Formula  Symmetry  Functional  Energy of formation [eV per atom]  measured
HfRh4Ga3  P4/mmm, #123  DFT (r2SCAN)  -0.85  -
Sc2S3  R-3c, #167  DFT (r2SCAN)  -2.16  Sc2S3 (Fddd): formation enthalpy -1171.5 kJ/mol (298 K)
CsCrPuCl6  C2  r2SCAN+U  -2.05  -
ScRuAl4  Pmma, #51  DFT (r2SCAN)  -0.55  -
ordered Cs1.5Na1.5Bi  P3m1, #156  r2SCAN+rVV10  -0.48  -
ErCdGa  P-62m, #189  DFT (r2SCAN)  -0.59  -
Zr3NiIr2ZnIn2  Amm2, #38  DFT (r2SCAN)  -0.69  -
Ca3Pd7P2  Cmmm  DFT (r2SCAN)  -0.83  -
Pt2SbS6  C2/m, #12  r2SCAN+rVV10  -0.34  -
Au2ZnGa2  P-3m1, #164  DFT (r2SCAN)  -0.17  -
Li2PaCoH8  P2/m, #10  DFT (r2SCAN)  -0.32  -
Y2Zn2In  P4/mbm  DFT (r2SCAN)  -0.52  -
C30H26Cu3N4O10  P-1, #2  r2SCAN+rVV10  -0.22  -
Ba2MgReN4  P21/m  DFT (r2SCAN)  -0.89  -
NaYTeSe  R3m, #160  r2SCAN+rVV10  -1.77  -
Sc6InS3  P21/m  DFT (r2SCAN)  -1.33  -
BaBi2O6  Fddd, #70  DFT (r2SCAN)  -1.47  -
TiWFe4  F-43m, #216  DFT (r2SCAN)  0.02  -
La2PdPt3Ga4  P-4m2, #115  DFT (r2SCAN)  -1.05  -
Ca6CuGa5  Cmmm, #65  DFT (r2SCAN)  -0.40  -
KPbSCl  R3m, #160  r2SCAN+rVV10  -1.40  -
ScZr3Zn8  P3m1, #156  DFT (r2SCAN)  -0.36  -
Sc6CuP2  P-62m, #189  DFT (r2SCAN)  -0.80  -
Pd3Pt  Cmmm, #65  DFT (r2SCAN)  -0.03  -
C8H8Cl2CoN2S2  C2/c, #15  r2SCAN+rVV10  -0.21  -
FeSc7Br12  R-3, #148  r2SCAN+rVV10  -1.64  -
NiPo2  P-3m1, #164  r2SCAN+rVV10  -0.09  -
Li2GeAt4  C2/m  r2SCAN+rVV10  -0.69  -
BaPd2In9  P6/mmm  DFT (r2SCAN)  -0.39  -
CaO  P63/mmc, #194  DFT (r2SCAN)  -3.17  CaO (NaCl type, Fm-3m): formation enthalpy -635.5 kJ/mol
SrCa3Au  Pm-3m  DFT (r2SCAN)  -0.37  -
Fr2PbS2  P21/c, #14  r2SCAN+rVV10  -1.03  -